r2SCAN predicts that Si: silicon with 1 B and 2 P added, and 2 Si removed, in charge state +1, structure 822b4d has an energy relative to the initial configuration of -0.58 eV.